First-principles data

HSE06 run on In5P4As in I-4m2 finished: theoretical smallest direct gap = 1.151 eV
r2SCAN run on In4PBiSb2 in Amm2 finished: wavenumber of the lowest-lying optical phonon at the Brillouin zone centre (negative if imaginary) = 21.19 cm-1
PBEsol run on ScAl2N3 in I-4m2 finished: V/N = 11.7 Å³/atom
HSE06 run on Mg₄BaGeSi₂ in P4/mmm, No. 123 finished: V/N = 22.9 Å³/atom